strontium scandium oxide (SrSc2O4) in Cmcm; DFT (r2SCAN); Sr phonon band center 158 cm^-1; Sc phonon band center 280 cm^-1; O phonon band center 400 cm^-1
AgCuPO4 in P21/c; DFT (r2SCAN); Ag phonon band center 83 cm^-1; Cu phonon band center 191 cm^-1; P phonon band center 617 cm^-1; O phonon band center 491 cm^-1
Cu2CdGeTe2S2 in C2; DFT (r2SCAN); Cu phonon band center 114 cm^-1; Cd phonon band center 94 cm^-1; Ge phonon band center 185 cm^-1; Te phonon band center 115 cm^-1; S phonon band center 255 cm^-1
C5H10N2O in Cc; r2SCAN+rVV10; C phonon band center 831 cm^-1; H phonon band center 1634 cm^-1; O phonon band center 382 cm^-1; N phonon band center 749 cm^-1
C2H8Cl2MnN4O2 in Iba2; r2SCAN+rVV10; Mn phonon band center 160 cm^-1; C phonon band center 1008 cm^-1; O phonon band center 506 cm^-1; N phonon band center 642 cm^-1; H phonon band center 1697 cm^-1; Cl phonon band center 152 cm^-1
Ge2TeSe in Pm; r2SCAN+rVV10; average phonon frequency 112 cm^-1; Debye temperature from the mean phonon frequency 215 K; max. phononic bandgap width 0 cm^-1; phonon zero-point energy E_ZP 20.8 meV/atom; c_V(298 K) 0.276 kJ/(kg K)
CaCO3-IIIb; DFT (r2SCAN); Ca phonon band center 212 cm^-1; C phonon band center 1015 cm^-1; O phonon band center 498 cm^-1
Sb3AsS6 in P21/m; r2SCAN+rVV10; Sb phonon band center 104 cm^-1; As phonon band center 132 cm^-1; S phonon band center 207 cm^-1
Sr2Si2O5(OH)2·H2O in Fdd2; DFT (r2SCAN); Sr phonon band center 139 cm^-1; H phonon band center 1634 cm^-1; Si phonon band center 585 cm^-1; O phonon band center 461 cm^-1
strontium chromium arsenide (SrCr2As2) in I4/mmm; DFT (r2SCAN); Sr phonon band center 98 cm^-1; Cr phonon band center 188 cm^-1; As phonon band center 154 cm^-1
indium gallium antimonide (InGa2Sb3) in Cc; r2SCAN+rVV10; In phonon band center 118 cm^-1; Ga phonon band center 161 cm^-1; Sb phonon band center 128 cm^-1
half-Heusler YPdSb; DFT (r2SCAN); Y phonon band center 152 cm^-1; Pd phonon band center 116 cm^-1; Sb phonon band center 127 cm^-1
Hf-Fe-Ir-Ga compound HfFeIrGa in F-43m; DFT (r2SCAN); average phonon frequency 166 cm^-1; Debye temperature from the mean phonon frequency 318 K; max. phononic bandgap width 0 cm^-1; phonon zero-point energy E_ZP 30.9 meV/atom; c_V(298 K) 0.190 kJ/(kg K)
FeSnSbO6 in P42nm; r2SCAN+U; Fe phonon band center 249 cm^-1; Sn phonon band center 212 cm^-1; Sb phonon band center 240 cm^-1; O phonon band center 470 cm^-1
silver scandium tin sulfide (AgScSnS4) in Imma; DFT (r2SCAN); Ag phonon band center 79 cm^-1; Sc phonon band center 195 cm^-1; Sn phonon band center 128 cm^-1; S phonon band center 243 cm^-1
Co2Si(P2O7)2 in C2/c; r2SCAN+U; Co phonon band center 193 cm^-1; Si phonon band center 615 cm^-1; P phonon band center 647 cm^-1; O phonon band center 537 cm^-1
MnGa4 in Im-3m; DFT (r2SCAN); Mn phonon band center 276 cm^-1; Ga phonon band center 146 cm^-1
Ti-Ru-Ir-Al compound TiRuIrAl in F-43m; DFT (r2SCAN); Ti phonon band center 275 cm^-1; Ru phonon band center 200 cm^-1; Ir phonon band center 145 cm^-1; Al phonon band center 319 cm^-1
Ag2CuSbS4 in I-42m; DFT (r2SCAN); Ag phonon band center 67 cm^-1; Cu phonon band center 111 cm^-1; Sb phonon band center 144 cm^-1; S phonon band center 234 cm^-1
chalcopyrite MgSnAs2; r2SCAN+rVV10; Mg phonon band center 244 cm^-1; Sn phonon band center 135 cm^-1; As phonon band center 160 cm^-1
copper gold aluminum selenide (CuAuAl2Se4) in I-42m; DFT (r2SCAN); Cu phonon band center 116 cm^-1; Au phonon band center 39 cm^-1; Al phonon band center 295 cm^-1; Se phonon band center 158 cm^-1
Ca4SiP4 in P42/nmc; DFT (r2SCAN); Ca phonon band center 170 cm^-1; Si phonon band center 347 cm^-1; P phonon band center 236 cm^-1
NaSbCl2F4 in P42/m; DFT (r2SCAN); Na phonon band center 163 cm^-1; Sb phonon band center 216 cm^-1; Cl phonon band center 176 cm^-1; F phonon band center 303 cm^-1
silver fluoride (Ag2F5) in P-1; DFT (r2SCAN); Ag phonon band center 170 cm^-1; F phonon band center 273 cm^-1